DFT results

r²SCAN+rVV10 run on Ag2SnTeSe2 (100) surface [#36], outermost layer AgSe, subsurface SnTe, from the bulk band edges finished: VBM depth below vacuum = 5.2 eV
DFT (r2SCAN) run on Ca3SeS2 (10-10) surface [#164], outermost layer Ca (out of CaS), subsurface S (out of CaS) and CaSe, from the bulk band edges finished: VBM depth below vacuum = 3.0 eV